Simulation summary

When TaNbW4 (C2/m) is calculated with WC, the calculated Eg is 0.00 eV.
We ran PBEsol on Co2NiAl (P4/mmm) and found that its ΔEf is -0.26 eV atom⁻¹.
In the lab, unstrained Se (hexagonal tellurium structure) shows a band gap of 1.8 eV (298 K). When Se (C2221) (-0.5% uniaxial strain along [100]) is calculated with HSE06+D3(BJ), the calculated Eg is 1.60 eV.
When Ir3CuAl3 (R3m) (-2.4% isotropic strain within the (10-10) plane) is calculated with PBEsol, the atomic volume is 13.6 Å3/atom.
We ran r2SCAN on SrMg3SnN4 (Cm) and found that its G_VRH is 55.91 GPa, its polycrystalline Young's modulus (Hill) is 143.0 GPa, its Poisson's ratio from the Hill-averaged bulk and shear moduli is 0.279, its polycrystalline longitudinal sound velocity is 6.453 km s⁻¹ and its aggregate shear-wave velocity VS is 3.572 km s⁻¹.
When Ta5WCr4 (P4/mmm) is calculated with GAM, the N(E) within ~0.2 eV of EF is 1.064 states/eV per atom.
We ran MS-B86bl on NpSi (P2_1/m) and found that its magnetization M is 0.00 μ_B/atom.
We ran HSE06 on Fe6Co2MnNi (P4mm) (remark: doubtful: the cell isn't fully relaxed) and found that its atomic volume is 12.0 Å3/atom.